DFT results

PET-OMAD-S (machine-learned potential) predicts that Ca₂H₈PdPt (C2/m) (remark: doubtful: it relaxed to a cell whose proportions differ from the given one's by over 8%) has a shear modulus (Hill average) of 16.11 GPa, a Young's modulus (Hill average) of 43.07 GPa, a highest zone-centre vibration of the computed cell of 2093 cm⁻¹, an energy of mixing from CaPtH4 and CaPdH4 in the Immm structure of 0.764 meV/atom, a Poisson's ratio (Hill average) of 0.337 and a longitudinal speed of sound in a polycrystal of 3.549 km/s.

PET-MAD-S 1.6+D3(BJ) (machine-learned potential) predicts that Li2GeSe3 (Imm2) (+2% biaxial strain in the (001) plane) (remark: without LO-TO splitting) has a top optical phonon of 376 cm⁻¹.

BEEF-vdW gives Ba₂O₆PdTi (Fm3̄m) an energy of formation of -2.31 eV per atom.

DFT (PBEsol) gives Mg2PN3 (Cmc21) (-1% biaxial strain in the (100) plane) (remark: without LO-TO splitting) a top optical phonon of 990 cm⁻¹.

r2SCAN meta-GGA predicts that AuGa₂Zr (P4/mmm) (remark: without LO-TO splitting) has a top optical phonon of 224 cm⁻¹.

PBEsol+DMFT predicts that N₄Sr₂TiZr (P4mm) has a largest lasting moment of a d shell in the paramagnet of 0.029 μB and a largest instantaneous moment of a d shell of 1.357 μB.

DFT-LDA predicts that AlNPTl (Pmc2₁) (remark: doubtful: it includes the strain energy of another functional's geometry) has an energy of formation of -0.30 eV per atom.

DFT (PBEsol) gives AgCuAlTe3 (P1) a density of states within about 0.4 eV of the Fermi level of 0.450 states/eV per atom and a highest zone-centre vibration of the computed cell of 314.2 cm⁻¹.

HSE06 hybrid DFT gives Al₄CdSb₄Te (R3m) (remark: doubtful) a mean electron mass of 0.18 electron masses.

PET-MAD-S 1.6 (machine-learned potential) gives AgGaHg₂S₂Se₂ (Cm) (on the lattice of AgHg2InSe2S2) a lowest optical phonon at the zone centre (negative if imaginary) of 20.53 cm⁻¹.

r2SCAN meta-GGA predicts that Cs5HBr4 (I4/m) has an energy of formation of -1.73 eV per atom.

DFT (PBEsol) gives Au₃Ca₂Ga (Pmm2) a density of states within about 0.2 eV of the Fermi level of 0.489 states/eV per atom, a shear modulus (Hill average) of 22.90 GPa, a Young's modulus (Hill average) of 61.33 GPa, a Poisson's ratio (Hill average) of 0.339, a longitudinal speed of sound in a polycrystal of 3.131 km/s and a transverse speed of sound in a polycrystal of 1.545 km/s.